Simulation summary

Formula  Space group  Functional  Remark  E_f [eV atom⁻¹]
monoclinic ordered Sc0.8Al0.2N  C2/m  LAK  doubtful: it includes the strain energy of another functional's geometry  -1.87
monoclinic HfV3Si3Ge  Pm  PET-OMat-S (machine-learned potential)  -  -0.40
tetragonal MgCd2Se3  I-4m2  PBE  -  -0.83
orthorhombic LaPt2GeSi  Pmm2  PET-OMat-S (machine-learned potential)  -  -1.04